r2SCAN predicts that a (101) slab of gamma-Nb₄N₃ [No. 139] (top layer half a plane of Nb, then NbN) has a work function of 3.3 eV.
r2SCAN predicts that a (110) slab of FeNb₄P [No. 124] (top layer 0.5 Nb (out of 2 Nb), then Nb) has a work function of 3.1 eV.
r2SCAN gives a (001) slab of CuP₂ (copper diphosphide) [No. 14] (top layer CuP, then P) a work function of 4.8 eV.
r2SCAN gives a (101̄0) slab of Al₃PdNi₂Zr₃ [No. 189] (top layer Al, then Ni) a work function of 4.6 eV.
r2SCAN+rVV10 gives the (20-1) surface of Ta2PdSe6 [C2/m] (ending in Se over 2 Se) a work function of 5.2 eV.
r2SCAN gives a (001) slab of Al₂Tb₃ [No. 136] (top layer 2 Tb, then Al) a work function of 2.9 eV.
r2SCAN predicts that a (100) slab of D03 triiron aluminide (top layer 2 Fe, then FeAl) has a work function of 4.0 eV.
r2SCAN+rVV10 gives a (110) slab of chalcopyrite ZnGeSb₂ (top layer ZnGeSb₂, then ZnGeSb₂) a work function of 4.7 eV.
r2SCAN gives a (114) slab of Cu₃SiO₄ [No. 121] (top layer O, then 2 Cu) a work function of 5.1 eV.
r2SCAN gives a (101̄0) slab of Ta₅S₈ [No. 194] (top layer half a plane of Ta, then 2 S) a work function of 4.1 eV.
r2SCAN predicts that a (001) slab of TiMgSc₂ [No. 123] (top layer Mg, then Sc) has a work function of 3.1 eV.
r2SCAN+rVV10 gives a (201) slab of Nb₂Te₃ [No. 12] (top layer half a plane of Te, then Nb) a work function of 4.9 eV.
r2SCAN gives a (0001) slab of Pd₅Ca [No. 191] (top layer CaPd₂, then 3 Pd) a work function of 4.2 eV.
r2SCAN predicts that a (001) slab of Mo₂MgSi₂ [No. 127] (top layer 2 Mo, then MgSi₂) has a work function of 3.8 eV.
r2SCAN gives the (101) surface of Tm6Ni2Ga [Immm] (ending in TmNi over 2 Tm) a work function of 3.3 eV.
r2SCAN gives the (0001) surface of Zr2RuAl3 [P63/mmc] (ending in Zr over Ru) a work function of 4.0 eV.